Simulation summary

PBEsol on HSE06+D3(BJ) geometries predicts that the model's 6 O atoms bonded to two Al in the amorphous Al2O3 in a stack of amorphous Al₂O₃ film on a monolayer of MoS₂ (remark: atoms' shifts narrowly missed their lab check; one small model of the interface) has a mean initial-state O 1s core-level shift (CLS), referenced to the average BE inside the a-Al₂O₃ of -0.95 eV, a minimum initial-state ΔBE(O 1s) vs. mean line in the a-Al₂O₃ interior of -1.30 eV and a maximum initial-state O 1s binding energy minus the corresponding average inside the amorphous Al₂O₃ of -0.56 eV.